First-principles data

According to PBEsol, half-Heusler ScNiSb (P = 5 GPa) has a volume of 17.6 Å³ per atom.

At the PBE level, RhO2 in P42/mnm shows a computed band gap of 0.00 eV.